compound, space group, theory, mh* (harmonic average over directions) [m0], modulus of rigidity (Hill average) [GPa], Young's modulus E in the Hill approximation [GPa], elastic constant C11 [GPa], elastic constant C12 [GPa], elastic constant C13 [GPa]
CaCd2TeO6, R3, DFT-PBEsol, 3.373, 54.51, 142.6, 226.8, 113.6, 81.24